Computed values

Within r2SCAN+rVV10, t-HfO2 (space group P42/nmc) co-doped with 12.5% Gd and 6.25% Ce on cation sites plus 3.12% compensating V_O per O site (σ = 0, single SQS configuration, Hf26Gd4Ce2O62) (remark: the tetragonal cell is distorted, and is tetragonal only on average) is found to have a mean Born effective charge of Gd of 4.05 e, a mean Born effective charge of Hf of 5.23 e, a mean Born effective charge of Ce of 5.31 e and a mean Born effective charge of O of -2.62 e. An O atom (in C4H13N2OSn; bonded to H and Sn; accepting an H bond from O, donating an H bond to O) of the adsorbed product of the step O-Sn(NMe2)3* + H2O → O-Sn(NMe2)2(OH)* + HNMe2 (earlier: Sn(NMe2)4 binds at O-H and loses NMe2 as HNMe2) on (101)-oriented α-cristobalite SiO2 with a single-silanol surface concentration of 4.9 × 10¹⁴ cm⁻² (adsorption density 0.61 nm⁻²) was studied in PBEsol ΔSCF on r2SCAN+rVV10 geometries (remark: its lab check passed, but had no case like this; the product may have lower forms), where its core-level O 1s binding energy (from the vacuum level of the adsorbate-free surface, calibrated to one measured line) equals 537.72 eV and its core-level O 1s binding-energy shift (relative to the substrate's own line) equals -0.22 eV. The reaction Ta-O + H2 → Ta-H + H-O of one molecule with one Ta-O bond in amorphous Ta2O5 network (one site selected for a low-lying transition state and product, d(Ta–O) = 1.98 Å, ∠Ta–O–Ta = 105°, attacked Ta with 5 O neighbors, leaving O with 2 Ta) was studied in rev-vdW-DF2 on r2SCAN+rVV10 geometries (remark: barely checked against measurements; a learned potential made the glass; other bonds change too; probably about 0.2 eV too low, to judge by coupled cluster on molecules; the search is unsure in glasses with a metal; reducing the cations instead may be far more favourable; the attacked bond doesn't fully break), where its transition-state energy (relative to the free gas and the empty glass) equals 0.71 eV and its activation barrier (from the molecule's lowest state beside the bond) equals 0.70 eV. Within r2SCAN meta-GGA, an O atom (bonded to 1 In, 1 Ga and 1 Zn; 3.87 Å from the defect) at interstitial H (charge -1; as H on metal; nearest metals In at 1.8 Å, In at 2.9 Å, Zn at 3.3 Å, In at 3.4 Å and Zn at 3.5 Å) in amorphous InGaZnO4 with a low mass density of 5.24 g cm⁻³ (remark: such values missed their lab check; a learned potential made the glass; usually not the lowest form at this charge) is found to have a quadrupole coupling C_Q of ¹⁷O of 3.54 MHz and a field-gradient asymmetry η of 0.23. Within harmonic transition-state theory on rev-vdW-DF2, the surface step Ir(CH3C(O)CC(CH3)O)(CO)2* → Ir(CO)2* + CH3C(O)CC(CH3)O* on the Ir(211) surface (remark: this method missed its lab check on barriers) is found to have a log10 of the forward rate constant in s⁻¹ (200 °C) of 8.4, a log10 of the forward rate constant in s⁻¹ (300 °C) of 9.1, a log10 of the forward rate constant in s⁻¹ (400 °C) of 9.6 and a log10 of the backward rate constant in s⁻¹ (300 °C, per site at unit coverages) of 3.7. Within B2GP-PLYP-D3(BJ)//ωB97X-D3(BJ), the gas-phase dissociative ionization e⁻ + ZrCl4(NCMe) → ZrCl3(NCMe) + Cl⁺ + 2 e⁻ (NCMe: acetonitrile) (remark: not checked against measurements) is found to have a thermochemical threshold energy at 0 K of 17.63 eV. A C atom (bonded to 4 Si at 1.88 to 1.89 Å; 6.8 Å into the 4H-SiC from the interface) in a stack of nitrided SiO2 film on a 4H-SiC(11-20) substrate was studied in HSE06 hybrid DFT (remark: one small model of the interface), where its intrinsic-atomic-orbital (IAO) charge of C (ground state) equals -1.06 e. Within CCSD(T)//ωB97X-D3(BJ), gaseous SiMe2(OSiH3) (name: dimethyl(siloxo)silicon) (remark: not checked against measurements) is found to have a vertical ionization energy of 7.41 eV, an adiabatic ionization energy of 6.10 eV, a vertical electron affinity of 0.53 eV, an adiabatic electron affinity of 1.23 eV and an anion vertical detachment energy of 1.92 eV. Within r2SCAN+rVV10, wurtzite AlN with Mg on 8.33% of the cation sites and Si on 8.33% of the cation sites (stress-free, one quasi-random Al40Mg4Si4N48 cell, single domain) (remark: not checked against measurements) is found to have an elastic constant C11 of 391 GPa, an elastic constant C12 of 136 GPa, an elastic constant C13 of 106 GPa, an elastic constant C33 of 363 GPa and an elastic constant C44 of 117 GPa. the gas-phase dissociation c-C5F8 → C5F7 (SMILES F[C]1C(F)=C(F)C(F)(F)C1(F)F) + F (parent molecule: octafluorocyclopentene) was studied in ωB97M-V//ωB97X-D3(BJ) (remark: not checked against measurements), where its bond dissociation energy at 0 K equals 4.55 eV. the aqueous conversion of [LaF2(H2O)6]⁺ (dodecahedral, singlet) to [LaF2(H2O)4]⁺ (octahedral, singlet) (mass-balanced with liquid-phase water) was studied in ωB97M-V/SMD//B3LYP-D4 with no outer waters (remark: not checked against measurements), where its standard Gibbs energy change at 25 °C equals 7.8 kJ/mol. Within rev-vdW-DF2//r2SCAN+rVV10, tetrakis(dimethylamido)hafnium adsorbed on a full inhibitor layer of pyrrole (bound by pyrrole → C4H4N* + ½ H2; 4.0 per nm²) on clean copper (111) surface (1.48 nm² surface unit cell) (remark: not checked against measurements) is found to have a molecular adsorption energy (negative if bound) of -0.75 eV. the gas-phase dissociation Al(EtCp)Me2⁻ (rearranged) → Al(EtCp)Me + CH3⁻ was studied in ωB97M-V//ωB97X-D3(BJ) (remark: not checked against measurements; the ion is at best metastable), where its dissociation energy at 0 K equals 3.15 eV. Within ωB97M-V/SMD//B3LYP-D4, the rupture of the Si–N linkage of Si(NHSiH3)3-NH2, a molecular model of silicon nitride, by HF together with H3PO4 in aqueous medium (reactants plus 3 explicit H2O, preformed etchant complex conc. 1 M, associative mechanism) (remark: this method missed its lab check; the change with temperature is unreliable; ωB97M-V's Si-N barriers are far below those from measured etch rates) is found to have a Gibbs energy barrier at 80 °C (largest rise from the reactants or any minimum reached first, even off the path) of 67.3 kJ/mol, a log10 of the Eyring rate per bond in s⁻¹ (80 °C, 1 mol/L of preassociated etchant) of 2.9, a Gibbs energy barrier at 160 °C (largest rise from the reactants or any minimum reached first, even off the path) of 66.7 kJ/mol and a log10 of the Eyring rate per bond in s⁻¹ (160 °C, 1 mol/L of preassociated etchant) of 4.9. Ti(cyclo[CCHCHCHCH])Cl3 adsorbed on Si-terminated C49-TiSi2(021) (axes a < c < b) was studied in optB88-vdW//rev-vdW-DF2 (remark: the same calculation in rev-vdW-DF2 missed its lab check), where its formation energy (against Ti(s), CH4(g), HCl(g) and H2(g)) equals -0.08 eV. ZrO2:C (Pca2₁, C on 3.12% of cation sites) (zero stress, single Zr31CO64 SQS, homogeneous polarization switching via the tetragonal phase) was studied in r2SCAN+rVV10 (remark: not checked against measurements), where its switching barrier equals 80.2 meV per formula unit, its energy of the reversed state relative to the start, with the dopants left in place equals 0.0 meV per formula unit and its spontaneous polarization (half the charge switched along c) equals 51.1 μC/cm². The initial uptake of tricarbonyl(trimethylenemethane)ruthenium after the inhibitor butylphosphonic acid (100 Pa; a layer with a one-molecule gap in each cell wherever it stays) on bare Mo(110) versus amorphous SiO2 with 4.1 OH per nm² (precursor at 10 Pa) was studied in transition-state theory on rev-vdW-DF2//r2SCAN+rVV10 (no better than guessing on published processes) (remark: this method missed its lab check on sticking probabilities; first steps on ideal surfaces, not a film's selectivity; one patch of a glass that a learned potential made; the reference surface relaxed to a lower form; the slab has a lower form; this approach missed its lab check on selectivity; uptake on Mo(110) may be too low; uptake on SiO2 may be too high), where its log10 of the uptake rate on Mo(110) over that on SiO2 (150 °C) equals -46.8 and its log10 of the uptake rate on Mo(110) over that on SiO2 (250 °C) equals -38.1. Within ωB97M-V//ωB97X-D3(BJ), gaseous Sn(OEt) (name: ethoxotin) (remark: not checked against measurements) is found to have a vertical ionization energy of 6.67 eV, an adiabatic ionization energy of 6.35 eV, a vertical electron affinity of 0.75 eV, an adiabatic electron affinity of 0.91 eV and an anion vertical detachment energy of 1.00 eV. Within harmonic transition-state theory on rev-vdW-DF2, the decomposition of chemisorbed or physisorbed HCHO to surface-bound HCO and H on Al/Rh-terminated RhAl(110) (remark: this method missed its lab check on barriers) is found to have a log10 of the forward rate constant in s⁻¹ (200 °C) of 10.0, a log10 of the forward rate constant in s⁻¹ (300 °C) of 10.6, a log10 of the forward rate constant in s⁻¹ (400 °C) of 11.1, a log10 of the backward rate constant in s⁻¹ (300 °C, per site at unit coverages) of 7.1 and a log10 of the reaction probability per collision from the gas (300 °C) of 0.0. the aqueous cleavage of the Ge-Si bond of Ge(OSiH3)3-SiH3 (a cluster model of SiGe under its native oxide) by water (3 additional explicit water molecules, pure water, direct pathway without an adduct) was studied in LC-ωPBE-D3(BJ)/SMD//B3LYP-D4 (remark: this method missed its lab check; ωB97M-V's barriers for Ge and SiGe are far above those from measured etch rates), where its Gibbs energy barrier at 25 °C (largest rise from the reactants or any minimum reached first) equals 187.8 kJ/mol and its log10 of the Eyring rate per bond in s⁻¹ (25 °C, in pure water) equals -20.1. Within HSE06 on r2SCAN geometries, an O atom (bonded to 3 In and 1 Zn at 2.07 to 2.34 Å) in amorphous In-Ga-Zn oxide (In:Ga:Zn = 10:1:1) (defect-free, quenched sample 3) (remark: such values missed their lab check; a learned potential made the glass; the sign means little, as η is near 1) is found to have a quadrupole coupling C_Q of ¹⁷O of -1.58 MHz. Within ωB97M(2)//PBE0-D3(BJ), the gas-phase reaction Al(N(CH3)2)2(dmap) → AlH(N(CH3)2)(dmap) + CH3NCH2 (dmap: 1-dimethylamino-2-propoxide) (remark: the same calculation in ωB97M-V missed its lab check on main-group barriers) is found to have an activation enthalpy at 298 K (one step) of 215.6 kJ/mol. Within scalar-relativistic r2SCAN, the Al + Cd system (two neutral atoms in free space) (screened-to-unscreened ratio of the internuclear potential, for the lowest state found) (remark: not checked against measurements) is found to have a screening function (0.2 Å apart) of 0.248, a screening function (0.25 Å apart) of 0.190, a screening function (0.3 Å apart) of 0.151, a screening function (0.35 Å apart) of 0.123, a screening function (0.4 Å apart) of 0.0998 and a screening function (0.45 Å apart) of 0.0806. the gas-phase reaction SiMe2(OMe)2 + H2O → SiMe(OH)(OMe)2 + CH4 was studied in r2SCAN-D4//PBE0-D3(BJ), where its reaction enthalpy at 298 K equals -115.8 kJ/mol.